Calculated properties

We ran hybrid DFT (HSE06) on an Au substitutional adjacent to a vanadium interstitial in diamond cubic silicon (space group Fd-3m, cubic) (charge +2, spin 1, about C2v symmetry, nucleus: Si with 3 Si at 2.35 to 2.39 Å, 1 V at 2.45 Å and 1 Au at 2.48 Å, 2.45 Å from the atom with the most spin, mean of 2 alike) (remark: the isotropic part lacks core polarization) and found that its isotropic ²⁹Si hyperfine coupling a is 46.4 MHz and its axial ²⁹Si hyperfine coupling b (A∥ = a + 2b) is 8.88 MHz.

When B on Si's site next to C on Si's site in 3C-SiC (space group F-43m) (3C polytype, charge 0, spin 1/2, about Cs symmetry, nucleus: Si with 4 C at 1.87 to 1.91 Å, 1.91 Å from the atom with the most spin, mean of 2 alike) is calculated with PBEsol on HSE06 geometries (remark: the isotropic part lacks core polarization), the isotropic ²⁹Si hyperfine coupling a is 22.2 MHz and the axial ²⁹Si hyperfine coupling b (A∥ = a + 2b) is 0.31 MHz.